revTPSS run on Al2NbO8Ta (Cm, no. 8) finished: effective mass of electrons = 1.43 m_e
SOGGA run on Na2CdGeSe3Te (Cm) finished: effective mass of electrons = 0.15 m_e
mTASK run on Mg8SeTe7 (Pmm2, no. 25), +3% [010] uniaxial strain finished: effective mass of electrons = 0.37 m_e
WC run on C4H16Cl6N2Pt (Immm, no. 71), -1.6% [100] uniaxial strain (remark: doubtful) finished: effective mass of electrons = 2.48 m_e
r2SCAN run on Be2HgZn2Se5 (R3m) finished: effective mass of electrons = 0.16 m_e
LDA run on BaBi2HfO6 (R3), +2.25% shear strain between [0001] and [1-100] (remark: doubtful) finished: effective mass of electrons = 1.01 m_e
WC run on tetragonal rutile O2Sn (remark: doubtful: the gap is so narrow that the bands may be inverted) finished: effective mass of electrons = 0.13 m_e [experimental value: electron mass = 0.3 m_e (density-of-states)]
vdW-DF-cx run on CdSe (R-3m) finished: effective mass of electrons = 0.14 m_e [experimental value: CdSe (P63mc): electron mass = 0.13 m_e (at Γ)]
HSE06 run on Ag2C2N2SSe (Pm, no. 6) finished: effective mass of electrons = 0.51 m_e
BEEF-vdW run on HLaSe (P-6m2, no. 187) finished: effective mass of electrons = 0.45 m_e
MS1 run on HfO6Pb2Ti (Fm-3m, no. 225) finished: effective mass of electrons = 0.27 m_e
r2SCAN+D3(BJ) run on Kr (Fm-3m), at 4.5 GPa finished: effective mass of electrons = 0.37 m_e [experimental value: Kr (solid, Fm-3m) at ambient pressure: electron mass = 0.5 m_e (from Wannier series of methyl iodide impurity, impurity absorption spectra)]
r2SCAN+D3(BJ) run on AgHS (Aem2, no. 39) finished: effective mass of electrons = 0.48 m_e
PBEsol run on InN3ScY (Imm2, no. 44), -1.5% [001] uniaxial strain finished: effective mass of electrons = 0.38 m_e
HISS+SOC run on N4Rb2TiW (I-4, no. 82), +2% biaxial strain in (001), no Poisson relaxation finished: effective mass of electrons = 0.54 m_e
HSE06 run on CuF2KPb2S2 (P-4m2, no. 115), using the Pb2AgCuS2F2 cell parameters finished: effective mass of electrons = 0.37 m_e